crystal  space group  case  functional  remark  result
Cu (copper)  Fm$\bar{3}$m, cubic  pair of substitutional Al and S atoms on the Cu sublattice, supercell, N$_{sites}$ = 108  RPBE on rescaled r2SCAN geometries  the same calculation in r2SCAN missed its lab check on indium's pairs in Cu and Ag  E$_{bind}$ for the most energetically favourable geometry found (positive if bound) 0.025 eV
lone silver atom on a free-standing one-layer 1T-HfS$_2$ membrane with one missing S atom in the top face  -  -  HSE06+rVV10 on r2SCAN+rVV10 geometries  the same calculation in r2SCAN+rVV10 missed its lab check  maximum binding energy over all sites, relative to the free atom (positive = bound) 3.15 eV; energy at the penetration transition state, referenced to the free atom 0.21 eV; ΔE$_{min}$ (ref. adatom on pristine sheet) -1.82 eV; energy of the penetration transition state referenced to the adatom on the pristine sheet 1.55 eV
one Mg atom on substrate-free monolayer 1H-MoSe$_2$ with one vacant Mo site  -  -  RPBE on r2SCAN+rVV10 geometries  the same calculation in r2SCAN+rVV10 missed its lab check  maximum binding energy over all sites, relative to the free atom (positive = bound) 3.97 eV; ΔE$_{min}$ (ref. adatom on pristine sheet) -3.95 eV
single Au adatom on a free-standing pristine InSe monolayer  -  -  RPBE on r2SCAN+rVV10 geometries  the same calculation in r2SCAN+rVV10 missed its lab check  maximum binding energy over all sites, relative to the free atom (positive = bound) 1.29 eV
Pd on free-standing 1L h-BN with a single-ring hexavacancy  -  -  rev-vdW-DF2 on r2SCAN+rVV10 geometries  the same calculation in r2SCAN+rVV10 missed its lab check  maximum binding energy over all sites, relative to the free atom (positive = bound) 5.56 eV; ΔE$_{min}$ (ref. adatom on pristine sheet) -4.45 eV
isolated Ti atom on substrate-free 1T-HfS$_2$ single layer with a cross-layer S vacancy pair on nearest-neighbour top and bottom sites  -  -  HSE06+rVV10 on r2SCAN+rVV10 geometries  the same calculation in r2SCAN+rVV10 missed its lab check  maximum binding energy over all sites, relative to the free atom (positive = bound) 4.49 eV; ΔE$_{min}$ (ref. adatom on pristine sheet) -0.70 eV
single Ca adatom on free-standing graphene containing a reconstructed V2(555-777) divacancy  -  -  rev-vdW-DF2 on r2SCAN+rVV10 geometries  the same calculation in r2SCAN+rVV10 missed its lab check  maximum binding energy over all sites, relative to the free atom (positive = bound) 2.85 eV; energy at the penetration transition state, referenced to the free atom 5.37 eV; ΔE$_{min}$ (ref. adatom on pristine sheet) -1.93 eV; energy of the penetration transition state referenced to the adatom on the pristine sheet 6.29 eV
lone zinc atom on a free-standing one-layer 1T-SnS$_2$ membrane with one missing S atom in the top face  -  -  RPBE on r2SCAN+rVV10 geometries  the same calculation in r2SCAN+rVV10 missed its lab check; a lower state that displaces an atom of the sheet isn't counted  maximum binding energy over all sites, relative to the free atom (positive = bound) 1.22 eV; ΔE$_{min}$ (ref. adatom on pristine sheet) -0.87 eV
one Fe adatom on free-standing monolayer 1T-PtSe$_2$ with one Pt vacancy  -  -  rev-vdW-DF2 on r2SCAN+rVV10 geometries  the same calculation in r2SCAN+rVV10 missed its lab check; may not be converged; the atom pulls one of the sheet's from its place; a much deeper state that heals the lattice may be missing  maximum binding energy over all sites, relative to the free atom (positive = bound) 7.20 eV; ΔE$_{min}$ (ref. adatom on pristine sheet) -4.97 eV
isolated Sn atom on substrate-free 1T-PtSe$_2$ single layer with a cross-layer Se vacancy pair on nearest-neighbour top and bottom sites  -  -  RPBE on r2SCAN+rVV10 geometries  the same calculation in r2SCAN+rVV10 missed its lab check; may not be converged  maximum binding energy over all sites, relative to the free atom (positive = bound) 3.33 eV; energy at the penetration transition state, referenced to the free atom -1.89 eV; ΔE$_{min}$ (ref. adatom on pristine sheet) -2.26 eV; energy of the penetration transition state referenced to the adatom on the pristine sheet -0.82 eV
Ir (iridium)  Fm$\bar{3}$m, cubic  O–O complex, with each O sitting off-centre in its own Ir vacancy,, 108-site supercell, 2.41 Å apart, on lattice sites 2.72 Å apart, sharing no host neighbours, one O beside 2 Ir, one O beside 3 Ir  DFT (r2SCAN)  this method missed its lab check on indium's pairs in Cu and Ag; may include binding to the vacancy beside O; the interaction reaches far, so further shells and periodic images may matter  binding energy E$_b$ (positive values indicate an attractive interaction) 0.623 eV
isolated K atom on substrate-free 1T-ZrS$_2$ single layer with a cross-layer S vacancy pair on nearest-neighbour top and bottom sites  -  -  r2SCAN+rVV10  this method missed its lab check; includes a lasting relaxation of the sheet; the empty opening is metastable  maximum binding energy over all sites, relative to the free atom (positive = bound) 2.89 eV; energy at the penetration transition state, referenced to the free atom -0.42 eV; energy at the most stable site relative to bulk K -1.97 eV; E$_f$ of the penetration transition state (μ_K = bulk K) 0.50 eV; ΔE$_{min}$ (ref. adatom on pristine sheet) 0.12 eV; energy of the penetration transition state referenced to the adatom on the pristine sheet 2.59 eV
Rh  Fm-3m  Al-C pair (Al on Rh's site and interstitial C), 108-site supercell  DFT (r2SCAN)  not checked against measurements  E$_{bind}$ for the most energetically favourable geometry found (positive if bound) 0.111 eV
one Mo atom on free-standing pristine monolayer 1T-TiS2  -  -  RPBE on r2SCAN+rVV10 geometries  the same calculation in r2SCAN+rVV10 missed its lab check  maximum binding energy over all sites, relative to the free atom (positive = bound) 4.54 eV; energy at the penetration transition state, referenced to the free atom -2.87 eV
one Ni atom on suspended single-layer 1H-NbS$_2$ with two vertically aligned S vacancies, one per face  -  -  rev-vdW-DF2  the same calculation in r2SCAN+rVV10 missed its lab check  maximum binding energy over all sites, relative to the free atom (positive = bound) 4.91 eV; energy at the penetration transition state, referenced to the free atom -3.94 eV; energy at the most stable site relative to bulk Ni -0.03 eV; E$_f$ of the penetration transition state (μ_Ni = bulk Ni) 0.94 eV; ΔE$_{min}$ (ref. adatom on pristine sheet) -0.33 eV; energy of the penetration transition state referenced to the adatom on the pristine sheet 0.64 eV
single Sc atom on freestanding h-BN monolayer with a 21.8° tilt grain boundary of pentagon-heptagon (5-7) pairs containing B-B bonds  -  -  rev-vdW-DF2 on r2SCAN+rVV10 geometries  the same calculation in r2SCAN+rVV10 missed its lab check  maximum binding energy over all sites, relative to the free atom (positive = bound) 1.67 eV; energy at the penetration transition state, referenced to the free atom 1.65 eV; ΔE$_{min}$ (ref. adatom on pristine sheet) -1.14 eV; energy of the penetration transition state referenced to the adatom on the pristine sheet 2.18 eV